According to PBEsol, Ca₄In₂N (space group I4₁/amd) has an average volume per atom of 24.1 Å^3/atom.
At the PBEsol level, B₄CoNb (space group Cmmm) shows a formation energy of -0.47 eV per atom.
According to r2SCAN+rVV10, RbY4BiTe4 (space group R3m) has a shear modulus G of 25 GPa and a Young's modulus of 64 GPa.
At the DD-r2SCANH with spin-orbit coupling level, GaO₄V (space group Pc) shows a DD-r²SCANH direct–fundamental gap difference Eg,dir − Eg of 0.12 eV.
According to r2SCAN+rVV10, CsKRbSb (space group F4̄3m) has a volumetric mass density of 3.85 g/cm³, an energy above the convex hull of competing phases of 2 meV/atom and an E_coh of 1.91 eV per atom.
At the r2SCAN level, Hg₅Ra₄Th (space group P4/mmm) shows a formation energy of -0.42 eV per atom.
According to HSE06, HfO₄Pb (space group P2₁2₁2) has a net spin moment of 0.00 Bohr magnetons per atom.
At the r2SCAN level, MgO₆SiW (space group P312) shows a formation energy of -2.58 eV per atom.
At the r2SCAN level, La₂NdTe₃ (space group P6̄2m) shows a formation energy of -1.72 eV per atom.
At the r2SCAN+rVV10 level, a (101) slab of Ga₃InSe₄ (space group Pnma) (another termination) shows a surface energy per unit area of 0.44 J/m².
According to r2SCAN, C₂MoSc (space group P6₃/mmc) has a formation energy of -0.46 eV per atom.
According to HSE06, InO₄ScSr (space group Pmc2₁) has a calculated smallest direct gap of 4.85 eV and a calculated E_gap with SO coupling of 4.77 eV.
At the r2SCAN level, MgOY₃ (space group Pm3̄m) shows a net spin moment of 0.00 Bohr magnetons per atom.
According to r2SCAN+rVV10, K₂S₂Te (space group Cmc2₁) has a shear modulus G of 13 GPa and a Young's modulus of 33 GPa.
According to phonons alone in r2SCAN, at 300 K, BeNi₂Zn (space group P4/mmm) has a r2SCAN electron mean free path at 300 K of 23.3 nm.
According to r2SCAN, the (112) surface of HoScHg (space group Pnma) has a surface energy per unit area of 1.33 J/m².